Relaxed structures from a DFT study of a neutral B atom on Si's site in H-covered 3C-SiC(001)-2×1

They can include metastable forms and reference structures, such as a clean host or a free molecule. Learned potentials proposed many of the starting structures, and made any amorphous part.

A slab (BC112H32Si111, net moment 1 μB), relaxed in r2SCAN+rVV10 with the first 48 atoms held:
256
Lattice="12.311 0 0 0 12.311 0 0 0 30" pbc="T T F"
H 0.355 1.539 6
H 2.723 1.539 6
H 6.511 1.539 6
H 8.878 1.539 6
H 0.355 4.617 6
H 2.723 4.617 6
H 6.511 4.617 6
H 8.878 4.617 6
H 0.355 7.694 6
H 2.723 7.694 6
H 6.511 7.694 6
H 8.878 7.694 6
H 0.355 10.772 6
H 2.723 10.772 6
H 6.511 10.772 6
H 8.878 10.772 6
C 0.739 1.539 7.01
C 2.339 1.539 7.01
C 6.894 1.539 7.01
C 8.494 1.539 7.01
C 0.739 4.617 7.01
C 2.339 4.617 7.01
C 6.894 4.617 7.01
C 8.494 4.617 7.01
C 0.739 7.694 7.01
C 2.339 7.694 7.01
C 6.894 7.694 7.01
C 8.494 7.694 7.01
C 0.739 10.772 7.01
C 2.339 10.772 7.01
C 6.894 10.772 7.01
C 8.494 10.772 7.01
Si 0 0 7.913
Si 3.078 0 7.913
Si 6.156 0 7.913
Si 9.233 0 7.913
Si 0 3.078 7.913
Si 3.078 3.078 7.913
Si 6.156 3.078 7.913
Si 9.233 3.078 7.913
Si 0 6.156 7.913
Si 3.078 6.156 7.913
Si 6.156 6.156 7.913
Si 9.233 6.156 7.913
Si 0 9.233 7.913
Si 3.078 9.233 7.913
Si 6.156 9.233 7.913
Si 9.233 9.233 7.913
C 4.617 0 8.925
C 10.772 0 8.925
C 4.617 3.078 8.925
C 10.772 3.078 8.925
C 4.617 6.156 8.925
C 10.772 6.156 8.925
C 4.617 9.233 8.925
C 10.772 9.234 8.925
C 1.539 0 9.146
C 7.694 0 9.146
C 1.539 3.078 9.146
C 7.694 3.078 9.146
C 1.539 6.156 9.146
C 7.694 6.156 9.146
C 1.539 9.234 9.146
C 7.694 9.233 9.146
Si 4.617 1.539 10.098
Si 10.772 1.538 10.098
Si 4.617 4.616 10.098
Si 10.772 4.616 10.098
Si 4.617 7.695 10.098
Si 10.772 7.695 10.098
Si 4.617 10.773 10.098
Si 10.772 10.773 10.098
Si 1.539 1.538 10.156
Si 7.694 1.539 10.155
Si 1.539 4.616 10.156
Si 7.694 4.616 10.156
Si 1.539 7.695 10.156
Si 7.694 7.695 10.156
Si 1.539 10.773 10.156
Si 7.694 10.772 10.155
C 3.108 1.538 11.211
C 6.125 1.538 11.211
C 9.263 1.538 11.211
C 12.281 1.538 11.211
C 3.108 4.616 11.211
C 6.126 4.616 11.211
C 9.264 4.616 11.211
C 12.281 4.616 11.212
C 3.108 7.695 11.211
C 6.126 7.695 11.211
C 9.264 7.695 11.211
C 12.281 7.695 11.212
C 3.108 10.773 11.211
C 6.125 10.773 11.211
C 9.263 10.773 11.211
C 12.281 10.773 11.211
Si 3.099 0 12.3
Si 6.134 0 12.299
Si 9.254 0 12.299
Si 12.289 0 12.3
Si 3.099 3.077 12.298
Si 6.134 3.077 12.298
Si 9.255 3.077 12.298
Si 12.29 3.076 12.298
Si 3.099 6.156 12.298
Si 6.134 6.156 12.298
Si 9.255 6.156 12.298
Si 12.29 6.156 12.298
Si 3.099 9.234 12.298
Si 6.134 9.234 12.298
Si 9.255 9.234 12.298
Si 12.289 9.235 12.298
C 1.539 0 13.372
C 4.617 0 13.405
C 7.694 0 13.371
C 10.771 0 13.406
C 1.538 3.076 13.37
C 4.617 3.076 13.403
C 7.695 3.076 13.37
C 10.772 3.076 13.404
C 1.539 6.156 13.369
C 4.617 6.156 13.403
C 7.695 6.156 13.369
C 10.773 6.156 13.404
C 1.538 9.235 13.37
C 4.617 9.235 13.403
C 7.695 9.235 13.37
C 10.772 9.235 13.404
Si 1.539 1.539 14.473
Si 4.617 1.538 14.483
Si 7.694 1.538 14.472
Si 10.77 1.538 14.484
Si 1.539 4.615 14.468
Si 4.616 4.615 14.478
Si 7.695 4.615 14.467
Si 10.773 4.615 14.479
Si 1.539 7.696 14.468
Si 4.616 7.696 14.478
Si 7.695 7.696 14.467
Si 10.773 7.696 14.479
Si 1.539 10.772 14.473
Si 4.617 10.773 14.483
Si 7.694 10.773 14.472
Si 10.77 10.773 14.484
C 3.081 1.539 15.567
C 6.153 1.538 15.567
C 9.233 1.538 15.569
C 12.307 1.538 15.566
C 3.079 4.615 15.56
C 6.154 4.614 15.559
C 9.238 4.614 15.56
C 12.309 4.616 15.563
C 3.079 7.696 15.56
C 6.154 7.697 15.559
C 9.238 7.697 15.56
C 12.309 7.695 15.563
C 3.081 10.772 15.567
C 6.153 10.773 15.567
C 9.233 10.773 15.569
C 12.307 10.773 15.566
Si 3.088 6.156 16.643
Si 6.144 6.156 16.641
Si 9.248 6.156 16.641
Si 12.304 6.156 16.648
Si 3.09 0 16.657
Si 6.143 0 16.658
Si 9.239 0 16.661
Si 12.297 0 16.656
Si 3.092 3.08 16.654
Si 6.144 3.079 16.653
Si 9.242 3.079 16.655
Si 12.301 3.078 16.652
Si 3.092 9.231 16.654
Si 6.144 9.232 16.653
Si 9.242 9.232 16.655
Si 12.301 9.233 16.652
C 1.537 0 17.716
C 7.688 0 17.728
C 1.54 3.078 17.715
C 7.692 3.083 17.721
C 1.541 6.156 17.71
C 4.612 6.156 17.747
C 7.702 6.156 17.693
C 1.54 9.233 17.715
C 7.692 9.228 17.721
C 4.618 0 17.774
C 10.768 0 17.773
C 4.62 3.083 17.771
C 10.771 3.078 17.769
C 10.774 6.156 17.762
C 4.62 9.228 17.771
C 10.771 9.233 17.769
Si 1.538 1.539 18.783
Si 7.685 1.546 18.793
Si 1.546 4.618 18.779
Si 7.679 4.637 18.774
Si 1.546 7.693 18.779
Si 7.679 7.674 18.774
Si 1.538 10.772 18.783
Si 7.685 10.765 18.793
Si 4.617 1.545 18.882
Si 10.768 1.54 18.883
Si 4.631 4.634 18.869
Si 10.781 4.619 18.868
Si 4.631 7.677 18.869
Si 10.781 7.692 18.868
Si 4.617 10.766 18.882
Si 10.768 10.771 18.883
C 0.018 1.54 19.92
C 3.055 1.539 19.918
C 9.208 1.543 19.926
C 6.168 1.566 19.935
C 0.025 4.619 19.915
C 3.065 4.619 19.914
C 9.213 4.615 19.912
C 6.188 4.724 19.923
C 6.187 7.587 19.923
C 0.025 7.692 19.915
C 3.065 7.692 19.914
C 9.213 7.696 19.912
C 6.168 10.745 19.935
C 0.018 10.771 19.92
C 3.055 10.772 19.918
C 9.208 10.768 19.926
B 6.399 6.156 20.679
Si 8.883 6.155 20.872
Si 0.347 0 20.957
Si 2.729 0 20.956
Si 6.494 0 20.963
Si 8.876 0 20.96
Si 0.351 3.08 20.954
Si 2.734 3.081 20.953
Si 8.87 3.083 20.96
Si 6.489 3.152 20.953
Si 0.35 6.156 20.954
Si 2.756 6.156 20.957
Si 0.351 9.231 20.954
Si 2.734 9.23 20.953
Si 6.489 9.159 20.953
Si 8.87 9.229 20.96
H 6.394 6.156 21.894
H 3.514 6.156 22.238
H 11.892 6.155 22.231
H 3.441 0 22.259
H 5.792 0 22.271
H 9.587 0 22.264
H 11.945 0 22.26
H 3.444 3.08 22.257
H 5.798 3.145 22.267
H 9.588 3.098 22.26
H 11.947 3.087 22.257
H 9.235 6.156 22.314
H 3.444 9.232 22.257
H 5.798 9.166 22.267
H 9.588 9.213 22.26
H 11.947 9.224 22.257

A slab (BC112H32Si111, net moment 1 μB), relaxed in r2SCAN+rVV10 with the first 48 atoms held:
256
Lattice="12.311 0 0 0 12.311 0 0 0 30" pbc="T T F"
H 0.355 1.539 6
H 2.723 1.539 6
H 6.511 1.539 6
H 8.878 1.539 6
H 0.355 4.617 6
H 2.723 4.617 6
H 6.511 4.617 6
H 8.878 4.617 6
H 0.355 7.694 6
H 2.723 7.694 6
H 6.511 7.694 6
H 8.878 7.694 6
H 0.355 10.772 6
H 2.723 10.772 6
H 6.511 10.772 6
H 8.878 10.772 6
C 0.739 1.539 7.01
C 2.339 1.539 7.01
C 6.894 1.539 7.01
C 8.494 1.539 7.01
C 0.739 4.617 7.01
C 2.339 4.617 7.01
C 6.894 4.617 7.01
C 8.494 4.617 7.01
C 0.739 7.694 7.01
C 2.339 7.694 7.01
C 6.894 7.694 7.01
C 8.494 7.694 7.01
C 0.739 10.772 7.01
C 2.339 10.772 7.01
C 6.894 10.772 7.01
C 8.494 10.772 7.01
Si 0 0 7.913
Si 3.078 0 7.913
Si 6.156 0 7.913
Si 9.233 0 7.913
Si 0 3.078 7.913
Si 3.078 3.078 7.913
Si 6.156 3.078 7.913
Si 9.233 3.078 7.913
Si 0 6.156 7.913
Si 3.078 6.156 7.913
Si 6.156 6.156 7.913
Si 9.233 6.156 7.913
Si 0 9.233 7.913
Si 3.078 9.233 7.913
Si 6.156 9.233 7.913
Si 9.233 9.233 7.913
C 4.617 0 8.925
C 10.772 -0.001 8.926
C 4.617 3.078 8.925
C 10.772 3.078 8.925
C 4.617 6.156 8.925
C 10.772 6.156 8.925
C 4.617 9.234 8.925
C 10.772 9.234 8.926
C 1.539 0 9.146
C 7.694 0 9.146
C 1.539 3.078 9.146
C 7.694 3.078 9.146
C 1.539 6.156 9.146
C 7.694 6.156 9.146
C 1.539 9.234 9.146
C 7.694 9.234 9.146
Si 4.617 1.538 10.098
Si 10.772 1.538 10.098
Si 4.617 4.617 10.097
Si 10.772 4.617 10.097
Si 4.617 7.695 10.098
Si 10.772 7.695 10.098
Si 4.617 10.772 10.099
Si 10.771 10.772 10.1
Si 1.539 1.538 10.155
Si 7.694 1.539 10.155
Si 1.539 4.617 10.155
Si 7.694 4.617 10.155
Si 1.539 7.695 10.155
Si 7.694 7.695 10.155
Si 1.539 10.772 10.157
Si 7.694 10.772 10.156
C 3.108 1.538 11.211
C 6.126 1.538 11.211
C 9.263 1.538 11.211
C 12.281 1.538 11.211
C 3.108 4.617 11.21
C 6.126 4.617 11.21
C 9.263 4.617 11.211
C 12.28 4.617 11.211
C 3.108 7.695 11.211
C 6.126 7.695 11.211
C 9.263 7.695 11.211
C 12.281 7.695 11.211
C 3.109 10.772 11.213
C 6.126 10.772 11.213
C 9.261 10.772 11.214
C 12.281 10.772 11.213
Si 3.101 0.001 12.3
Si 6.135 0.001 12.3
Si 9.252 0.001 12.301
Si 12.29 0 12.3
Si 3.1 3.077 12.296
Si 6.135 3.078 12.297
Si 9.253 3.077 12.297
Si 12.288 3.077 12.297
Si 3.1 6.156 12.296
Si 6.135 6.156 12.297
Si 9.253 6.156 12.297
Si 12.288 6.156 12.297
Si 3.101 9.233 12.3
Si 6.135 9.233 12.3
Si 9.252 9.232 12.301
Si 12.29 9.233 12.3
C 1.542 0.001 13.372
C 4.619 0.001 13.406
C 7.692 0.003 13.376
C 10.771 0 13.404
C 1.538 3.077 13.366
C 4.617 3.077 13.401
C 7.694 3.078 13.369
C 10.771 3.077 13.402
C 1.538 6.156 13.366
C 4.617 6.156 13.401
C 7.694 6.156 13.369
C 10.771 6.156 13.402
C 1.542 9.233 13.371
C 4.619 9.232 13.406
C 7.692 9.23 13.376
C 10.771 9.233 13.404
Si 1.541 1.541 14.47
Si 4.62 1.542 14.483
Si 7.69 1.545 14.478
Si 10.769 1.539 14.479
Si 1.536 4.617 14.462
Si 4.618 4.617 14.475
Si 7.694 4.617 14.468
Si 10.769 4.617 14.478
Si 1.541 7.692 14.47
Si 4.62 7.691 14.483
Si 7.69 7.688 14.478
Si 10.769 7.694 14.479
Si 1.542 10.772 14.471
Si 4.62 10.772 14.482
Si 7.695 10.772 14.474
Si 10.772 10.772 14.48
C 3.076 4.617 15.55
C 3.086 1.543 15.565
C 9.234 1.541 15.567
C 12.307 1.537 15.558
C 6.147 1.553 15.579
C 6.155 4.617 15.554
C 9.234 4.617 15.563
C 12.307 4.617 15.557
C 3.086 7.691 15.565
C 6.147 7.68 15.579
C 9.234 7.692 15.567
C 12.308 7.697 15.558
C 3.085 10.772 15.565
C 6.155 10.772 15.567
C 9.238 10.772 15.566
C 12.31 10.772 15.561
Si 12.302 -0.001 16.648
Si 3.09 3.089 16.646
Si 12.297 3.075 16.641
Si 3.09 6.145 16.646
Si 12.297 6.158 16.641
Si 12.302 9.234 16.648
Si 3.095 0.003 16.651
Si 6.146 0.006 16.653
Si 9.247 0.002 16.653
Si 6.126 3.107 16.67
Si 9.24 3.081 16.654
Si 6.126 6.126 16.67
Si 9.24 6.153 16.654
Si 3.095 9.23 16.651
Si 6.146 9.227 16.653
Si 9.247 9.232 16.653
C 7.697 0.002 17.715
C 1.536 3.072 17.694
C 7.689 3.085 17.722
C 7.689 6.148 17.721
C 1.536 6.161 17.694
C 1.542 9.235 17.708
C 7.697 9.231 17.715
C 1.542 12.309 17.708
C 4.622 0.019 17.765
C 10.778 0.001 17.767
C 10.774 3.078 17.762
C 4.604 3.188 17.811
C 4.604 6.045 17.811
C 10.774 6.156 17.762
C 4.622 9.214 17.765
C 10.778 9.232 17.767
B 4.357 4.617 18.626
Si 1.557 4.617 18.741
Si 1.545 1.538 18.768
Si 7.695 1.543 18.78
Si 7.692 4.617 18.794
Si 1.545 7.696 18.768
Si 7.695 7.69 18.78
Si 1.544 10.772 18.778
Si 7.698 10.772 18.779
Si 10.784 1.542 18.874
Si 4.616 1.587 18.867
Si 10.791 4.617 18.867
Si 4.616 7.646 18.867
Si 10.784 7.691 18.874
Si 4.62 10.772 18.87
Si 10.779 10.772 18.877
C 3.175 4.617 19.762
C 0.036 1.546 19.915
C 3.066 1.535 19.897
C 6.178 1.542 19.915
C 9.219 1.538 19.914
C 0.05 4.617 19.891
C 9.237 4.617 19.916
C 0.036 7.688 19.915
C 3.066 7.699 19.897
C 6.177 7.691 19.915
C 9.219 7.696 19.914
C 0.027 10.772 19.918
C 3.064 10.772 19.913
C 6.178 10.772 19.911
C 9.218 10.772 19.916
C 6.273 4.616 20.038
Si 2.741 0.006 20.946
Si 0.405 3.094 20.931
Si 2.799 3.118 20.862
Si 8.909 3.076 20.941
Si 0.405 6.14 20.931
Si 2.798 6.115 20.862
Si 8.909 6.157 20.941
Si 2.741 9.227 20.946
Si 6.503 9.235 20.947
Si 6.503 12.309 20.947
Si 0.36 0.004 20.952
Si 8.886 -0.001 20.953
Si 6.488 3.053 20.984
Si 6.488 6.18 20.983
Si 0.36 9.229 20.952
Si 8.886 9.234 20.953
H 3.457 0.012 22.247
H 3.523 3.154 22.16
H 3.523 6.079 22.16
H 3.457 9.221 22.247
H 9.595 0.002 22.258
H 11.957 0.009 22.255
H 5.85 2.993 22.323
H 9.593 3.069 22.261
H 12.032 3.103 22.252
H 12.032 6.13 22.252
H 5.848 6.24 22.322
H 9.595 6.164 22.261
H 5.795 9.235 22.253
H 9.595 9.231 22.258
H 11.957 9.225 22.255
H 5.795 12.31 22.253

A slab (BC112H32Si111, net moment 1 μB), relaxed in r2SCAN+rVV10 with the first 48 atoms held:
256
Lattice="12.311 0 0 0 12.311 0 0 0 30" pbc="T T F"
H 0.355 1.539 6
H 2.723 1.539 6
H 6.511 1.539 6
H 8.878 1.539 6
H 0.355 4.617 6
H 2.723 4.617 6
H 6.511 4.617 6
H 8.878 4.617 6
H 0.355 7.694 6
H 2.723 7.694 6
H 6.511 7.694 6
H 8.878 7.694 6
H 0.355 10.772 6
H 2.723 10.772 6
H 6.511 10.772 6
H 8.878 10.772 6
C 0.739 1.539 7.01
C 2.339 1.539 7.01
C 6.894 1.539 7.01
C 8.494 1.539 7.01
C 0.739 4.617 7.01
C 2.339 4.617 7.01
C 6.894 4.617 7.01
C 8.494 4.617 7.01
C 0.739 7.694 7.01
C 2.339 7.694 7.01
C 6.894 7.694 7.01
C 8.494 7.694 7.01
C 0.739 10.772 7.01
C 2.339 10.772 7.01
C 6.894 10.772 7.01
C 8.494 10.772 7.01
Si 0 0 7.913
Si 3.078 0 7.913
Si 6.156 0 7.913
Si 9.233 0 7.913
Si 0 3.078 7.913
Si 3.078 3.078 7.913
Si 6.156 3.078 7.913
Si 9.233 3.078 7.913
Si 0 6.156 7.913
Si 3.078 6.156 7.913
Si 6.156 6.156 7.913
Si 9.233 6.156 7.913
Si 0 9.233 7.913
Si 3.078 9.233 7.913
Si 6.156 9.233 7.913
Si 9.233 9.233 7.913
C 4.617 0 8.918
C 10.772 0 8.918
C 4.617 3.078 8.918
C 10.772 3.078 8.918
C 4.617 6.156 8.918
C 10.772 6.156 8.918
C 4.617 9.233 8.918
C 10.772 9.233 8.918
C 1.539 0 9.142
C 7.694 0 9.142
C 1.539 3.078 9.142
C 7.694 3.078 9.141
C 1.539 6.156 9.142
C 7.694 6.156 9.141
C 1.539 9.234 9.142
C 7.694 9.233 9.142
Si 4.617 1.539 10.1
Si 10.772 1.539 10.1
Si 4.617 4.617 10.1
Si 10.772 4.617 10.1
Si 4.617 7.694 10.1
Si 10.772 7.694 10.1
Si 4.617 10.772 10.101
Si 10.772 10.772 10.101
Si 1.539 1.539 10.157
Si 7.694 1.539 10.157
Si 1.539 4.617 10.157
Si 7.694 4.617 10.156
Si 1.539 7.695 10.157
Si 7.694 7.694 10.157
Si 1.539 10.772 10.158
Si 7.694 10.772 10.157
C 3.108 1.539 11.206
C 6.126 1.539 11.206
C 9.263 1.539 11.206
C 12.281 1.539 11.206
C 3.108 4.617 11.206
C 6.126 4.617 11.206
C 9.263 4.617 11.206
C 12.281 4.617 11.206
C 3.108 7.694 11.206
C 6.126 7.694 11.206
C 9.263 7.694 11.206
C 12.281 7.694 11.206
C 3.109 10.772 11.208
C 6.126 10.772 11.207
C 9.263 10.772 11.207
C 12.28 10.772 11.208
Si 3.101 0.001 12.301
Si 6.135 0.001 12.301
Si 9.254 0.001 12.301
Si 12.288 0.001 12.301
Si 3.101 3.078 12.3
Si 6.135 3.078 12.3
Si 9.254 3.078 12.3
Si 12.288 3.078 12.3
Si 3.101 6.156 12.3
Si 6.135 6.155 12.3
Si 9.254 6.155 12.3
Si 12.288 6.156 12.3
Si 3.101 9.232 12.301
Si 6.135 9.232 12.301
Si 9.254 9.232 12.301
Si 12.288 9.232 12.301
C 1.539 0 13.363
C 4.619 0.003 13.402
C 7.694 0.002 13.366
C 10.77 0.003 13.402
C 1.539 3.078 13.363
C 4.617 3.078 13.399
C 7.694 3.078 13.364
C 10.772 3.078 13.399
C 1.539 6.155 13.363
C 4.617 6.155 13.399
C 7.694 6.155 13.364
C 10.772 6.155 13.399
C 1.539 9.233 13.363
C 4.619 9.231 13.402
C 7.694 9.232 13.366
C 10.77 9.231 13.402
Si 1.539 1.54 14.468
Si 4.623 1.544 14.487
Si 7.694 1.542 14.475
Si 10.766 1.544 14.487
Si 1.539 4.617 14.469
Si 4.621 4.617 14.484
Si 7.694 4.617 14.473
Si 10.768 4.617 14.484
Si 1.539 7.694 14.468
Si 4.623 7.689 14.487
Si 7.694 7.691 14.475
Si 10.766 7.689 14.487
Si 1.539 10.772 14.467
Si 4.619 10.772 14.481
Si 7.694 10.772 14.47
Si 10.77 10.772 14.481
C 3.079 1.54 15.556
C 6.159 1.548 15.567
C 9.23 1.548 15.567
C 12.31 1.54 15.556
C -0.001 4.617 15.555
C 3.079 4.617 15.555
C 6.153 4.617 15.555
C 9.236 4.617 15.555
C 3.079 7.694 15.556
C 6.159 7.685 15.567
C 9.23 7.685 15.567
C 12.31 7.694 15.556
C 3.079 10.772 15.555
C 6.154 10.772 15.558
C 9.235 10.772 15.558
C 12.309 10.772 15.555
Si 3.089 0.001 16.646
Si 6.148 0.005 16.648
Si 9.241 0.005 16.648
Si 12.299 0 16.646
Si 3.092 3.079 16.649
Si 12.297 3.079 16.649
Si 3.091 6.154 16.649
Si 12.297 6.154 16.649
Si 3.089 9.233 16.646
Si 6.148 9.229 16.648
Si 9.241 9.229 16.648
Si 12.299 9.233 16.646
Si 6.171 3.097 16.674
Si 9.217 3.097 16.674
Si 6.171 6.136 16.674
Si 9.217 6.136 16.674
C 1.539 0 17.705
C 7.694 0.012 17.706
C 1.539 3.079 17.708
C 1.539 6.154 17.708
C 1.539 9.233 17.705
C 7.694 9.222 17.706
C 4.616 -0.001 17.755
C 10.773 -0.001 17.755
C 4.615 3.077 17.751
C 10.774 3.077 17.751
C 7.694 3.173 17.759
C 7.694 6.06 17.759
C 4.615 6.157 17.752
C 10.774 6.157 17.752
C 4.616 9.234 17.755
C 10.773 9.234 17.755
B 7.694 4.616 18.723
Si 1.539 1.539 18.775
Si 7.694 1.583 18.757
Si 1.539 4.616 18.781
Si 7.694 7.65 18.757
Si 1.539 7.694 18.775
Si 1.539 10.772 18.775
Si 7.694 10.772 18.772
Si 4.618 1.543 18.861
Si 10.771 1.543 18.861
Si 4.66 4.617 18.854
Si 10.729 4.617 18.854
Si 4.618 7.691 18.86
Si 10.771 7.691 18.86
Si 4.618 10.772 18.867
Si 10.77 10.772 18.867
C 6.284 4.616 19.784
C 9.105 4.616 19.784
C 0.018 1.538 19.907
C 3.059 1.538 19.907
C 6.175 1.54 19.897
C 9.214 1.539 19.897
C 3.081 4.616 19.91
C 12.307 4.617 19.91
C 0.018 7.696 19.908
C 3.059 7.696 19.908
C 6.175 7.694 19.897
C 9.214 7.694 19.897
C 0.019 10.772 19.908
C 3.058 10.772 19.908
C 6.176 10.772 19.907
C 9.213 10.772 19.907
Si 0.347 0 20.945
Si 2.731 0 20.945
Si 6.504 0.009 20.937
Si 8.885 0.009 20.937
Si 0.341 3.079 20.94
Si 2.737 3.079 20.941
Si 6.504 3.116 20.868
Si 8.885 3.116 20.868
Si 6.503 6.117 20.867
Si 8.886 6.117 20.867
Si 0.34 6.154 20.94
Si 2.737 6.154 20.94
Si 0.346 9.233 20.945
Si 2.731 9.233 20.945
Si 6.504 9.225 20.936
Si 8.885 9.225 20.936
H 5.798 0.006 22.244
H 9.591 0.006 22.244
H 11.947 -0.001 22.25
H 5.803 3.15 22.181
H 9.586 3.151 22.181
H 5.808 6.083 22.183
H 9.582 6.083 22.182
H 3.442 9.234 22.249
H 5.799 9.227 22.244
H 9.59 9.227 22.244
H 11.947 9.235 22.25
H 3.442 12.309 22.249
H 3.428 3.067 22.256
H 11.961 3.067 22.256
H 3.428 6.166 22.256
H 11.961 6.167 22.256
